Within r2SCAN, the substitutional-interstitial F-H pair (F on the Cu site) in Cu (Fm-3m, cubic) (supercell of 108 sites, d_pair = 2.40 Å, no host neighbors in common, CN(H–Cu) = 5) is found to have a change in relaxation volume upon pair formation of 0.4 Å^3, a maximum displacement d_max of the host atoms of 0.07 Å, a partial charge on fluorine from Bader analysis of -0.76 e, a shortest F-Cu interatomic distance of 2.22 Å, a F off-site displacement of 0.59 Å and a partial charge on hydrogen from Bader analysis of -0.27 e.

The substitutional-interstitial Al-C pair (Al on the Rh site) in Rh (Fm-3m, cubic) (separated by 3.36 Å, 3 host atoms adjacent to both, 6 Rh around C, 108-site supercell) was studied in r2SCAN, where its change in relaxation volume upon pair formation equals -0.1 Å^3, its maximum displacement d_max of the host atoms equals 0.10 Å, its partial charge on aluminum from Bader analysis equals 2.06 e, its shortest Al-Rh interatomic distance equals 2.65 Å, its Al off-site displacement equals 0.04 Å and its partial charge on carbon from Bader analysis equals -0.55 e.